Computed values

Within r2SCAN, with a core hole, Cs3MgInSn3 in P2_1/m (element: In) is found to have a site-averaged indium 3d5/2 XPS binding energy calculated with a core hole of 443.37 eV and a largest In 3d5/2 core-level shift between any two sites of 0.00 eV.